Computed values

## Mg2Cd2Se3S (space group P1)
DD-r2SCANH results
computed band gap: 2.99 eV